Computed values

| Crystal | Symmetry | System | Method | Half-trace of the in-plane stress tensor (compression negative) [GPa] |
|---|---|---|---|---|
| Sn2Ge2SeSTe2 | Pm, monoclinic | (001) biaxial strain, ε∥ = +3%, ε⊥ = 0 | r2SCAN+rVV10 | 1.985 |